Calculations on monoclinic Li2CoSnS4 in Pc, monoclinic with r2SCAN yield a mass density of 3.13 g/cm³, an E_hull (compound itself excluded from the hull) of -2 meV per atom and a cohesive energy per atom of 3.79 eV atom⁻¹. In the lab, it shows a density of 3.139 g/cm³ (monoclinic, calculated from X-ray cell).

With r2SCAN+U, we obtain for orthorhombic NiAlCrO4 in Imma, orthorhombic a mass density of 4.92 g/cm³ and an E_hull (compound itself excluded from the hull) of 4 meV per atom.

With r2SCAN, we obtain for trigonal rubidium fluorosilicate in P-3m1, trigonal (spin polarisation off) a mass density of 3.87 g/cm³ and a cohesive energy per atom of 4.68 eV atom⁻¹. When Rb2SiF6 (Fm-3m) is measured, the density is 3.3383 g/cm³ (293 K).

With PBE, we obtain for LaAsTe in I4/mmm a mass density of 6.63 g/cm³, an E_hull (compound itself excluded from the hull) of 72 meV per atom, a cohesive energy per atom of 4.44 eV atom⁻¹ and an electronic density of states at the Fermi level N(E_F) of 0.37 per eV per atom.

With r2SCAN, we obtain for monoclinic Al2Si3O8F2 in Cm, monoclinic a mass density of 2.64 g/cm³, an E_hull (compound itself excluded from the hull) of 72 meV per atom and a cohesive energy per atom of 6.24 eV atom⁻¹.

With HSE06, we obtain for rhombohedral KPrO2 in R-3m, rhombohedral a mass density of 4.84 g/cm³ and an E_hull (compound itself excluded from the hull) of -108 meV per atom.

Calculations on orthorhombic CdSbS2Cl in Pnma, orthorhombic with r2SCAN+rVV10 yield a mass density of 4.76 g/cm³, an E_hull (compound itself excluded from the hull) of -22 meV per atom and a cohesive energy per atom of 3.09 eV atom⁻¹.

Calculations on CaNiRhP2 in I4/mmm with r2SCAN yield a mass density of 5.82 g/cm³, an E_hull (compound itself excluded from the hull) of 49 meV per atom, a cohesive energy per atom of 4.75 eV atom⁻¹ and an electronic density of states at the Fermi level N(E_F) of 0.25 per eV per atom.

With PBE, we obtain for cubic U4Os7Si6 in Im-3m, cubic a mass density of 14.73 g/cm³, an E_hull (compound itself excluded from the hull) of -66 meV per atom, a cohesive energy per atom of 7.10 eV atom⁻¹ and an electronic density of states at the Fermi level N(E_F) of 1.05 per eV per atom.

Calculations on monoclinic TiAs2S5 in C2, monoclinic with vdW-DF-cx yield a mass density of 3.56 g/cm³ and an E_hull (compound itself excluded from the hull) of 39 meV per atom.

Calculations on monoclinic Cs3Co4O8 in Cm, monoclinic with r2SCAN+U yield a mass density of 4.14 g/cm³ and an E_hull (compound itself excluded from the hull) of 84 meV per atom.

Calculations on monoclinic Ag2AuSbS3 in Cc, monoclinic with r2SCAN+rVV10 yield a mass density of 6.70 g/cm³, an E_hull (compound itself excluded from the hull) of 7 meV per atom and a cohesive energy per atom of 3.35 eV atom⁻¹.